Calculated properties

Crystal	Space group	System	Functional	Result
Co₃Ag₂Cu	P3m1	(0001) in-plane biaxial strain of -0.8%	EAM (force field)	E_strained − E_unstrained 1.348 meV/atom; average in-plane normal stress (+ tensile, − compressive) -2.031 GPa
Al4P3As	Cm	+3.6% biaxial strain in the (001) plane, other dimensions held	GGA-PBE	E_strained − E_unstrained 29.76 meV/atom; average in-plane normal stress (+ tensile, − compressive) 5.770 GPa
2H-WSSe	-	sheared by +1.8% between the [0001] and [11-20] axes	PBE+D3(BJ)	E_strained − E_unstrained 0.425 meV/atom; shear stress σs 0.409 GPa
Mg₃SnSi₂N₆	P31m	(11-20) in-plane biaxial strain of +2%, no out-of-plane cell relaxation	GGA-PBE	E_strained − E_unstrained 9.122 meV/atom; average in-plane normal stress (+ tensile, − compressive) 5.972 GPa